## Sb on Ta's site in amorphous Ir45Ta55, mean over sites
r²SCAN results
remark: a learned potential made the glass
Bader charge of Sb: -0.24 e
Bader volume of Sb: 18.5 Å³
magnetic moment of Sb: 0 μB
distance from Sb to its nearest atom: 2.66 Å

## ZrC (#225), Sb hopping between interstitial positions
r²SCAN results
Bader charge of Sb (in the lowest state): -0.96 e
magnetic moment of Sb (in the lowest state): 0 μB
relaxation volume (in the lowest state): 33.1 Å³
shortest Sb-Zr distance (in the lowest state): 2.61 Å
shortest Sb-C distance (in the lowest state): 2.75 Å

## Ta$_4$N$_5$ (#87), Sb substituting for N (Sb$_\text{N}$), lowest-energy inequivalent site
r²SCAN results
Bader charge of Sb: 0.03 e
magnetic moment of Sb: 0 μB
relaxation volume: 12.8 Å³
shortest Sb-N distance: 2.37 Å
shortest Sb-Ta distance: 2.62 Å

## ZrSi$_2$ (#63), Sb diffusion by exchange with a vacancy, substitutional on the Si site, bound to V_Si, lattice parameters c < a < b
r²SCAN results
Bader charge of Sb (in the lowest state): -1.03 e
magnetic moment of Sb (in the lowest state): 0 μB
relaxation volume (in the lowest state): 4.7 Å³
shortest Sb-Si distance (in the lowest state): 2.58 Å
shortest Sb-Zr distance (in the lowest state): 2.77 Å

## uncovered (111) face of copper, Sb atom (bonded to 3 Cu of the surface) of reacted SbBr3 (split into Sb (on Cu) and 3 × Br (on Cu)), coverage 1.14 × 10¹⁴ cm⁻²
r2SCAN on r2SCAN+rVV10 geometries results
remark: other products may be lower
Bader charge of Sb (ground state): 0.11 e
Bader charge of Sb (with the core hole, counting its charge): -0.17 e
adsorbate's gain of Bader electrons with the core hole (which overstates the charge transfer): 1.28

## argutite (GeO$_2$), complex of F substituting for O and Sb substituting for Ge (F$_\text{O}$–Sb$_\text{Ge}$), charge 0, atom: Sb with 5 O at 2.02 to 2.16 Å and 1 F at 2.35 Å, part of the defect
r²SCAN results
Bader charge of Sb (ground state): 2.23 e

## zinc-blende GaSb (#216), antisite Sb on the Ga sublattice (Sb$_\text{Ga}$), defect charge of 0
r²SCAN results
Bader charge of Sb (one atom 0.0 Å from the defect's centre): 0.17 e
Bader charge of Sb (mean over 4 atoms 2.9 Å from the defect's centre): -0.29 e
Bader charge of Ga (mean over 3 atoms 4.3 Å from the defect's centre): 0.31 e
Bader charge of Ga (mean over 9 atoms 4.4 Å from the defect's centre): 0.31 e
Bader charge of Sb (mean over 3 atoms 5.1 Å from the defect's centre): -0.31 e

## CdSe (#186), Sb substituting for Se at the I2 intrinsic stacking fault on (0001), defect charge of -1
r2SCAN (VASP) results
Bader charge of Sb (on the site nearest the fault plane): -0.5 e
shortest Sb-Cd distance (on the site nearest the fault plane): 2.698 Å
displacement of Sb off its site (on the site nearest the fault plane): 0.01 Å
Bader charge of Sb (far from the fault): -0.5 e
shortest Sb-Cd distance (far from the fault): 2.700 Å
displacement of Sb off its site (far from the fault): 0.00 Å